First-principles data

We ran r2SCAN meta-GGA on Ca4In2Ga2PN3 in I4mm and found that its cell volume per atom is 19.3 Å3/atom.

When TaFeGe (tantalum iron germanide) in P6₃mc, no. 186 is calculated with GGA-PBEsol, the cell volume per atom is 14.2 Å3/atom.